Calculated properties

## 4H-SiC, beryllium substituting for silicon complexed with germanium substituting for silicon, 4H polytype, charge -2, on the Si site with 4 C at 1.89 to 1.90 Å, atom: Be with 4 C at 1.87 to 1.92 Å, part of the defect
PBEsol ΔSCF on r2SCAN geometries results
remark: such values missed their lab check, which had only other elements
Be 1s BE shift referenced to the beryllium-on-silicon defect with charge -2: -0.07 eV

## zinc-blende GaAs (F-43m), Be on Ga's site next to Se on As's site, charge 0, atom: Be with 3 As at 2.28 Å and 1 Se at 2.39 Å, part of the defect
r2SCAN ΔSCF results
remark: such values missed their lab check, which had only other elements; one k-point can split like atoms by about 0.3 eV
Be 1s BE shift referenced to the beryllium-on-gallium defect with charge -1: 0.70 eV

## wurtzite GaN (P63mc), Be on Ga's site next to Sc on Ga's site, charge -1, atom: Be with 4 N at 1.79 to 1.88 Å, part of the defect
HSE06 ΔSCF on r2SCAN geometries results
remark: such values missed their lab check, which had only other elements
Be 1s BE shift referenced to the beryllium-on-gallium defect with charge -1: -0.02 eV

## β-Ga2O3 (C2/m), Be on Ga's site next to S on O's site, charge +1, on the Ga site with 4 O at 1.84 to 1.87 Å and the O site with 3 Ga at 1.84 to 1.94 Å, atom: Be with 3 O at 1.60 to 1.65 Å and 1 S at 2.14 Å, part of the defect
PBEsol ΔSCF on r2SCAN geometries results
remark: such values missed their lab check, which had only other elements
Be 1s BE shift referenced to the beryllium-on-gallium defect with charge -1: 0.45 eV

## monoclinic ZrO2 (P21/c), Be on Zr's site, charge 0, atom: Be with 3 O at 1.54 to 1.61 Å and 1 Zr at 2.79 Å, part of the defect
HSE06 ΔSCF on r2SCAN geometries results
remark: such values missed their lab check, which had only other elements; metastable, as the same atoms form a lower defect
Be 1s BE shift referenced to the beryllium-on-zirconium defect with charge -2: 0.82 eV

## aluminum nitride AlN, beryllium substituting for aluminum complexed with carbon substituting for nitrogen, charge 0, atom: Be with 3 N at 1.72 Å, part of the defect
r2SCAN ΔSCF results
remark: such values missed their lab check, which had only other elements
Be 1s BE shift referenced to the beryllium-on-aluminum defect with charge -1: 0.92 eV